{"compound": "Ba4Y2Fe2O11", "space_group": "Pmc21", "method": "r²SCAN+U", "n-type DOS effective mass [m0]": 6.5, "effective density of states at the conduction band edge at 300 K [cm^-3]": 4.1e+20, "energy distance to the next-lowest conduction band with the same spin orientation [eV]": 0.00, "E_CBM(opposite spin) − E_CBM [eV]": 0.67, "hole effective mass mp* [m0]": 3.1, "hole density-of-states effective mass [m0]": 2.5}
{"compound": "Sc3Sn5", "space_group": "Fddd, orthorhombic", "method": "DFT (r2SCAN)", "mean Bader charge on scandium atoms [e]": 1.45, "mean Bader charge on tin atoms [e]": -0.87}
{"compound": "SrMgPt2Ga", "space_group": "I-4m2, tetragonal", "method": "DFT (r2SCAN)", "shear modulus μ [GPa]": 28.1, "modulus of elasticity [GPa]": 76.4, "Poisson ratio (ν)": 0.36, "theoretical density [g/cm3]": 9.24, "inverse volume compressibility [GPa]": 89.1, "AU": 0.15}
{"compound": "Ir4PtGa5", "space_group": "P4/mmm", "method": "DFT (r2SCAN)", "average volume of iridium atoms by Bader partitioning [Å^3]": 17.9, "average volume of platinum atoms by Bader partitioning [Å^3]": 18.8, "average volume of gallium atoms by Bader partitioning [Å^3]": 10.1}
{"compound": "BiAsO3", "space_group": "P21/m, monoclinic", "method": "r²SCAN+rVV10", "E_f [eV per atom]": -1.3}
{"compound": "Ba2MgBiAs", "space_group": "Cmc21, orthorhombic", "method": "r²SCAN+rVV10", "Bi quadrupolar coupling constant CQ (absolute value) [MHz]": 383, "Bi NQR frequency ν_NQR (highest line) [MHz]": 62.2, "electric field gradient Vzz at As [×10²¹ V/m²]": -7.61, "electric field gradient asymmetry η at the arsenic nucleus": 0.69, "As quadrupolar coupling constant CQ (absolute value) [MHz]": 57.3, "As NQR frequency ν_NQR (highest line) [MHz]": 30.8}
{"compound": "TmAu", "space_group": "Cmcm", "method": "DFT (r2SCAN)", "mean Bader charge on thulium atoms [e]": 1.67, "mean Bader charge on gold atoms [e]": -1.67}
{"compound": "RaLa2PtO5", "space_group": "P4/mbm, tetragonal", "method": "DFT (r2SCAN)", "hole eff. mass (ab plane) [m0]": 4.4, "hole effective mass along c [m0]": 1.3}